Computed values

orthorhombic ZnMg2O3 (Immm) by PBE0@PBE → calculated lowest direct band-gap energy E_dir 5.964 eV